DFT results

r2SCAN meta-GGA predicts that Sr2NiSi [Amm2] has a Fermi-level DOS projected onto Sr 4d orbitals (per eV per Sr atom) of 0.35, a Fermi-level DOS projected onto Ni 3d orbitals (per eV per Ni atom) of 0.43 and a Fermi-level DOS projected onto Si 3p orbitals (per eV per Si atom) of 0.32.

r²SCAN+U+rVV10 gives K3Cr2Cl7 [I4/mmm] a spin polarisation of the current of 100 %.

r2SCAN meta-GGA gives Nb3CoB7 [Cmcm] a formation energy per atom of -0.6 eV per atom.

r2SCAN meta-GGA predicts that PrMo6Se8 Chevrel phase has a Mo–Se nearest-neighbor distance of 2.52 Å and a Pr–Se nearest-neighbor distance of 2.91 Å.

r2SCAN meta-GGA gives La3Al3Sn2 [Cmcm] a ρλ along the worst axis of 34.6 ×10⁻¹⁶ Ω m².

r2SCAN meta-GGA gives MnSc2S4 [C2/m] an electron effective mass for density of states calculations of 1.3 m₀, a CB effective density of states at room temperature of 3.8e+19 cm⁻³, a splitting between the lowest CB and the next like-spin CB of 0.29 eV, a m_h of 1.9 m₀, a hole DOS effective mass of 4.2 m₀ and a valence-band effective DOS at room temperature of 2.2e+20 cm⁻³.

r2SCAN meta-GGA gives Ir7Pt [Fm-3m] a bare conduction-electron plasma energy E_p of 9.27 eV, a plasmonic quality factor −ε_1/ε_2 at 633 nm of 0.72, a solar energy absorption of an opaque layer of 19 %, a visible light transmittance of a 10 nm film of 10 % and an average imaginary part of the interband relative permittivity (800–2500 nm) of 57.

r2SCAN meta-GGA gives W2Rh2Pt [C2/c] an avg. Bader vol. (W) of 13.7 Å³, an avg. Bader vol. (Rh) of 14.7 Å³ and an avg. Bader vol. (Pt) of 17.0 Å³.

r2SCAN meta-GGA predicts that SrPtCuSb2 [P4/nmm] has a L* of 64, a CIELAB a* of 7, a CIELAB yellow-blue coordinate b* of -10 and a chroma in the CIE L*a*b* colour space of 12.

r2SCAN meta-GGA gives Ba3WO6 [P-1] a volume per atom of 17 Å^3/atom.

r2SCAN meta-GGA gives La2MnAgC [P4/mmm] an electric field gradient (EFG) V_zz at lanthanum nuclei of -30.9 ×10²¹ V/m², an electric field gradient asymmetry η at the lanthanum nucleus of 0.02, a La quadrupolar coupling constant C_Q (absolute value) of 154 MHz, a highest ν_NQR(La) of 32.9 MHz, an electric field gradient (EFG) V_zz at manganese nuclei of -19.8 ×10²¹ V/m² and an electric field gradient asymmetry η at the manganese nucleus of 0.00.

r2SCAN meta-GGA predicts that Fe7Co [P2/m] has a ρλ along the worst axis of 9.32 ×10⁻¹⁶ Ω m² and a spin polarisation of the current of 56 %.

r2SCAN meta-GGA predicts that LiTaO3 [P-1] has a Ta–O nearest-neighbor distance of 1.92 Å and a Li–O nearest-neighbor distance of 2.05 Å.

r2SCAN meta-GGA gives NbPd15Sn4 [P4/mmm] a formation energy per atom of -0.5 eV per atom.

r²SCAN+rVV10 gives C6H6MnN4S2 [P21/c] an electric field gradient (EFG) V_zz at manganese nuclei of 4.21 ×10²¹ V/m², an electric field gradient asymmetry η at the manganese nucleus of 0.79, a Mn quadrupolar coupling constant C_Q (absolute value) of 33.6 MHz and a highest ν_NQR(Mn) of 9.19 MHz.

HSE06 hybrid DFT gives Co3P6O20 [C2221] a maximum absolute site-projected moment within Co spheres of 3.35 μ_B and a maximum absolute site-projected moment within O spheres of 0.19 μ_B.

r2SCAN meta-GGA predicts that La2Ir2Al [C2/c] (remark: metallic, and in good metals electrons carry most of the heat) has a bulk-to-shear modulus ratio of 3.97, a longitudinal elastic wave velocity (v_l) of 3.70 km/s, a sound velocity v_T (shear mode) of 1.61 km/s, an average sound velocity of 1.82 km/s, a θ_D of 192 K and a minimum lattice thermal conductivity κ_min of 0.48 W m⁻¹ K⁻¹.

r²SCAN+U predicts that ZnVO3 [Cmcm] has an elastic shear modulus of 29.9 GPa, a Young's modulus of elasticity of 83.4 GPa, a Poisson ratio of 0.40, a density ρ of 3.92 g/cm³, a bulk modulus of elasticity of 133 GPa and an A^U of 3.6.

r²SCAN+U gives Cr(PO4)F [C2/c] an energy separation between the spin-up and spin-down valence band maxima of 0.50 eV and an opposite-spin conduction band edge above the CBM of 2.15 eV.

r2SCAN meta-GGA gives Zr5CoBi3 [P63/mcm] an avg. Bader charge (Zr) of 1.14 e, an avg. Bader charge (Co) of -1.50 e and an avg. Bader charge (Bi) of -1.40 e.

r2SCAN meta-GGA gives ordered Sc2Te0.5Se0.5 [P21/m] a calculated VBM–CBM gap of 0.0 eV.

r2SCAN meta-GGA predicts that NaAgCu2Cl4 [I-42m] has an electric field gradient (EFG) V_zz at sodium nuclei of -0.60 ×10²¹ V/m², an electric field gradient asymmetry η at the sodium nucleus of 0.00, a Na quadrupolar coupling constant C_Q (absolute value) of 1.51 MHz, a highest ν_NQR(Na) of 0.756 MHz, an electric field gradient (EFG) V_zz at silver nuclei of -4.33 ×10²¹ V/m² and an electric field gradient asymmetry η at the silver nucleus of 0.00.

r2SCAN meta-GGA predicts that LiBa2Cu3O6 [Fmmm] has a Cu–O nearest-neighbor distance of 1.83 Å, a Li–O nearest-neighbor distance of 2.24 Å and a Ba–O nearest-neighbor distance of 2.71 Å.

r2SCAN meta-GGA predicts that LaFeGe2 [P-1] has a free-carrier plasma frequency of 1.97 eV, an rms band velocity at the Fermi level of 2.77 ×10⁵ m/s, a λ × ρ_0 of 38.2 ×10⁻¹⁶ Ω m², a smallest intraband plasma frequency of 1.54 eV, a max. plasma freq. of 2.20 eV and a ρλ product along the best axis of 30.5 ×10⁻¹⁶ Ω m².